Calculated properties

We ran r²SCAN on the 99Ru Mössbauer spectrum of TaRuRhAl in F-43m and found that its Ru Mössbauer isomer shift with respect to ruthenium metal is -0.22 mm/s and its Ru Mössbauer quadrupole coupling constant e²qQ is 0.00 mm/s.
When Zr4MnNi in I422 is calculated with r2SCAN with spin–orbit coupling, the MAE density is -0.76 MJ/m³ and the magnetocrystalline energy is -0.55 meV per magnetic atom.
When Ba3Cr2O6 in R-3c is calculated with r2SCAN+U, the bulk modulus B is 114 GPa.
We ran r²SCAN on RbAgAc2F8 in Pmmm and found that its calculated bandgap energy is 3.85 eV.
When HfCuGa in P-6m2 is calculated with r²SCAN, the product of resistivity and electron mean free path along the least favourable axis is 54.8 ×10⁻¹⁶ Ω m².
When Ni6GaSn in P-6m2 is calculated with r²SCAN, the product of resistivity and electron mean free path along the least favourable axis is 26.6 ×10⁻¹⁶ Ω m².
We ran r²SCAN on HfTiMn2 in Fm-3m and found that its average Hf Bader charge is 0.94 e, its average Ti Bader charge is 1.02 e and its average Mn Bader charge is -0.98 e.
We ran HSE06 on CsAg2(SeO3)2 in P-1 and found that its calculated bandgap energy is 0.79 eV.
When La3Ir3Sb4 in I-43d is calculated with r²SCAN, the plasma energy is 1.12 eV, the RMS Fermi velocity is 1.51 ×10⁵ m/s and the figure of merit ρ_0λ is 66.7 ×10⁻¹⁶ Ω m².
We ran r2SCAN+rVV10 on Ba2Sc2Bi2As in I4/mmm and found that its volume-normalised absorption cross-section of a small spherical particle in water over 400–700 nm is 13 μm²/μm³ and its volume-normalised absorption cross-section of a small spherical particle in water over 700–1350 nm is 5.2 μm²/μm³.
We ran r2SCAN+rVV10 on C30H22 in P-1 and found that its elastic constant C44 is 3.6 GPa, its elastic constant C55 is 5.8 GPa, its elastic constant C66 is 5.1 GPa, its elastic constant C14 is 0.6 GPa, its elastic constant C15 is -1.9 GPa and its elastic constant C16 is -3.1 GPa.
When Ni5Te2O12 in C2 is calculated with r2SCAN+U shifted to the HSE06 gap, the calculated absorption edge offset above E_g is 0.06 eV, the direct absorption onset at α = 10 μm⁻¹ is 2.66 eV, the α at 589 nm (direct transitions only) is 1.0 per μm and the theoretical maximum power conversion efficiency of a 0.5 μm thick solar cell from direct absorption is 22.5 %.